TASK run on hafnium at an interstitial site near the junction of monoclinic-phase HfO2(001) and amorphous SiO2, host a-SiO2, depth from interface 2: 1.1 Å, bonded neighbors: 5 O at q = +4, 6 O at q = -2 (remark: one site in one model; shallow levels aren't counted; includes a wider rearrangement of the stack; the defect moves or rebonds away from this site) finished: stable charge with the Fermi level at the VBM of monoclinic HfO2 = 4 e, stable charge with the Fermi level at the CBM of monoclinic HfO2 = -2 e